Calculated properties

Calculations on electrons in K2PdSe2 [Immm] with r2SCAN + spin-orbit coupling (remark: The undoped crystal's own electrons and holes change the coefficient by 10 μV/K or more up to 10¹⁸ per cm³ at 900 K, and the second set's often at heavier doping and lower temperature too. Those values hang on the gap, and on giving electrons and holes the same relaxation time. r2SCAN usually makes a gap too narrow. HSE06 gives these bands a gap of 1.62 eV) yield a thermoelectric power (TEP) at 600 K with doping of 1e+18 per cubic centimetre of -676 uV/K, a thermoelectric power (TEP) at 600 K with doping of 1e+19 per cubic centimetre of -478 uV/K, a thermoelectric power (TEP) at 600 K with doping of 1e+20 per cubic centimetre of -281 uV/K and a thermoelectric power (TEP) at 600 K with doping of 1e+21 per cubic centimetre of -94 uV/K.
With HSE06 + spin-orbit coupling, we obtain for hole transport in TeSe2 [R-3m, rhombohedral] a thermoelectric power (TEP) at 600 K with doping of 1e+18 per cubic centimetre of -18 uV/K, a thermoelectric power (TEP) at 600 K with doping of 1e+19 per cubic centimetre of 375 uV/K, a thermoelectric power (TEP) at 600 K with doping of 1e+20 per cubic centimetre of 250 uV/K and a thermoelectric power (TEP) at 600 K with doping of 1e+21 per cubic centimetre of 80 uV/K.